DFT results

| compound | system | functional | remark | result |
|---|---|---|---|---|
| vacancy on the Ga site near the interface of SiO2 and GaN (1-100) | 6.2 Å inside the GaN layer from interface no. 2, 4-fold N coordination | TASK | one site in one model; a metastable level in HSE06; a broken-symmetry spin state; the same calculation in HSE06 missed its lab check | trap energy ET − EV for the +1/0 transition, with respect to the GaN valence band 0.08 eV |
| Se_N at a two-Si-backed N dangling-bond site near the interface of Si3N4 with the polar faces of GaN | 5.4 Å into amorphous Si3N4 from interface 1 (Ga face, (0001), of GaN) | r2SCAN | one site in one model; a metastable level in HSE06; the defect moves or rebonds away from this site; the same calculation in HSE06 missed its lab check | trap energy ET − EV for the +2/+1 transition, with respect to the GaN valence band 1.30 eV |
| C substituting for Ga near the interface of Al2O3 on GaN(0001) | d = 5.9 Å into GaN, interface 1: Ga-polar GaN(0001)/Al2O3 | HISS | one site in one model; the same calculation in HSE06 missed its lab check | trap energy ET − EV for the +2/+1 transition, with respect to the GaN valence band 0.76 eV; trap energy ET − EV for the +1/0 transition, with respect to the GaN valence band 3.49 eV |
| O vacancy with added NH near the interface of Al2SiO5 on GaN(0001) | 0.8 Å into amorphous Al2SiO5 from interface 1 (Ga face, (0001), of GaN) | TASK | one site in one model; a metastable level in HSE06; the same calculation in HSE06 missed its lab check | trap energy ET − EV for the +2/+1 transition, with respect to the GaN valence band 0.83 eV; trap energy ET − EV for the +1/0 transition, with respect to the GaN valence band 0.10 eV |